First-principles data

P21/c monoclinic ZrO₂ with cation-site Al (3.12%) and anion-site H (1.56%), stress-free, one quasi-random Zr31AlO63H cell / r2SCAN+rVV10 / monoclinic angle: 99.3 degrees / crystal volume per cation-sublattice site: 35.00 Å³
monoclinic HfO₂:(N,H) (P21/c, N on 1.56% and H on 1.56% of anion sites), stress-free, Hf32O62NH cell / r2SCAN+rVV10 / monoclinic angle: 99.4 degrees / crystal volume per cation-sublattice site: 34.28 Å³